Simulation summary

Mo4C3(11-20) (R3m, no. 160), 7.5 Å film; HSE06; electron work function: 4.24 eV
Co2NiTe6 (P-31m), sheet, 2 layers; r²SCAN+rVV10; electron work function: 4.93 eV
AuIn3(100) (Pmmn, no. 59), 10.4 Å film; HSE06; electron work function: 3.94 eV
MnP-type zirconium monotelluride(110), 10.0 Å film; v2-sregTM; electron work function: 3.93 eV
La2Sb(100) (I4/mmm, no. 139), 9.1 Å film; r2SCAN; electron work function: 2.79 eV
Ca6Sn2O(111) (Fm-3m, no. 225), 5.6 Å film; PBEsol; electron work function: 3.26 eV
Sr2Pd2Ag(100) (P4/mbm, no. 127), 7.4 Å film; TM; electron work function: 2.56 eV
Hf2Au2In (P42/mnm), (101) surface, 10.2 Å film; HSE06; electron work function: 3.83 eV
BaPd2SnSb(100) (P4/nmm, no. 129), 7.0 Å film; r2SCAN; electron work function: 3.53 eV
boron monoselenide, neutral B monovacancy (V_{B}) in a sheet, 36-atom cell; PBEsol (remark: doubtful); electron work function: 5.11 eV
Ti4SbN2S (P-6m2), (11-20) surface, 7.9 Å film; BLYP; electron work function: 3.26 eV
Ti3FeIr2(110) (P4/mmm, no. 123), 8.2 Å film; r2SCAN (remark: doubtful); electron work function: 4.32 eV